First-principles data

Task: estimate the PBE result for Mg$_5$Cd (P-62m) (remark: doubtful: it includes the strain energy of another functional's geometry).
Answer: mixing enthalpy (reference states: Cd and Mg, both in space group P63/mmc) -44.35 meV per atom